crystal	symmetry	case	observed	theory	remark	result
Sr2ZrTiO6	P4mm	at 4 GPa	-	GGA-PBEsol	doubtful	reciprocal of the direction-averaged inverse hole effective mass 1.279 mₑ
Cd2Zn2STe3	Pm	-	-	GGA-PBEsol	-	mean bond length between the Cd site and its 4 nearest neighbours 2.727 Å
CaSi2	Fm-3m	-	-	SevenNet-l3i5 (machine-learned potential)	-	total-energy difference E − E_R-3m 889.4 meV per atom
cubic gallium sesquioxide	Ia-3, cubic	-	Ga2O3 (β, C2/m): electron mass = 0.28 m_e (isotropic average, n-type, optical Hall effect)	r²SCAN	-	electron effective mass 0.25 mₑ
trigonal Al1 C2 V1	P3m1, trigonal	(0001) in-plane biaxial strain of +2%	-	revTPSS	-	calculated electronic band gap 0.0 eV
BP	P63/mmc	at 3 GPa	BP (F-43m) at ambient pressure: density = 2.9 g/cm³	rev-vdW-DF2	-	cell length a 3.193 Å; unit cell dimension c 6.646 Å; D_calc 2.365 g/cc; mean nearest-neighbour distance 1.844 Å
orthorhombic Al1 As1 In3 Sb3	Pmm2, orthorhombic	-	-	PET-OMAD-S (machine-learned potential)	-	heat of formation -0.1 eV per atom
Li8PbO6	R-3	-	-	r2SCAN+rVV10	-	calculated lowest direct band-gap energy E_dir 3.194 eV
monoclinic C6 Nb1 Ta3 Ti2	Pm, monoclinic	(001) in-plane biaxial strain of +1.5%	-	GGA-PBE	-	cell length a 5.510 Å; b-axis length 3.188 Å; unit cell dimension c 7.611 Å; D_calc 9.982 g/cc; mean nearest-neighbour distance 2.208 Å; min. Nb–1NN distance 2.208 Å
tetragonal Al1 La2 O6 Ru1	P4/mmm, tetragonal	P = 4 GPa	-	PET-OMAD-S (machine-learned potential)	-	average volume per atom 11 Å^3/atom
trigonal Cd1 Cu3 O4	P3m1, trigonal	-	-	MACE-MPA-0 (machine-learned potential)	without LO-TO splitting	maximum zone-center phonon frequency (no LO-TO splitting) 480 1/cm
monoclinic Al1 O6 V3	Pm, monoclinic	-	-	GGA-PBE	-	mean density of states in a window of roughly ±0.2 eV centred on E_F 0.487 states/eV per atom; near-E_F spin polarization 67.19 %; largest local spin magnetic moment μ_spin 2.115 μ_B